Simulation summary

## K₂TeSe₂ (space group Immm)
r2SCAN+rVV10 results
density: 3.97 g/cm³
cohesive energy: 2.91 eV/atom

## orthorhombic cobalt ditelluride (space group Pnnm)
r2SCAN+rVV10 results
density: 7.90 g/cm³
energy above competing phases: -39 meV/atom
cohesive energy: 3.53 eV/atom
states at Fermi level: 0.26 per eV per atom
experiment: density = 8 g/cm³ (marcasite, from X-ray cell), cohesive energy = 3.1 eV per atom (marcasite, atomization enthalpy at 298 K, emf cell)

## Ho₂SeS₂ (space group Immm)
r2SCAN+rVV10 results
density: 5.89 g/cm³
energy above competing phases: 8 meV/atom

## PtInGa (space group P4/nmm)
r2SCAN results
density: 10.71 g/cm³
energy above competing phases: 17 meV/atom
cohesive energy: 4.24 eV/atom
states at Fermi level: 0.35 per eV per atom

## half-Heusler HfIrSb
r2SCAN results
density: 13.09 g/cm³
energy above competing phases: -280 meV/atom
cohesive energy: 6.39 eV/atom

## NdGd(BO₃)₂ (space group P2₁/m)
r2SCAN results
density: 6.10 g/cm³
energy above competing phases: 19 meV/atom

## Ga2SnCl8 (space group C2/m)
optB86b-vdW results
density: 2.87 g/cm³
energy above competing phases: 20 meV/atom

## PbSi₅O₁₂ (space group C2/m)
r2SCAN results
density: 5.68 g/cm³
energy above competing phases: 276 meV/atom
cohesive energy: 5.75 eV/atom

## CaZn₄Ga₂Ge₂ (space group P4/mmm)
r2SCAN results
density: 6.08 g/cm³
energy above competing phases: 137 meV/atom
cohesive energy: 2.50 eV/atom
states at Fermi level: 0.30 per eV per atom

## PdAu₂Cd (space group P4/mmm)
r2SCAN results
density: 14.83 g/cm³
energy above competing phases: -27 meV/atom
cohesive energy: 3.31 eV/atom
states at Fermi level: 0.21 per eV per atom

## CuSb₃ (space group R-3m)
r2SCAN+rVV10 results
density: 7.50 g/cm³
energy above competing phases: 123 meV/atom
cohesive energy: 3.01 eV/atom
states at Fermi level: 0.46 per eV per atom

## CaCuTeF (space group P4/nmm)
r2SCAN results
density: 5.52 g/cm³
energy above competing phases: 49 meV/atom
cohesive energy: 4.33 eV/atom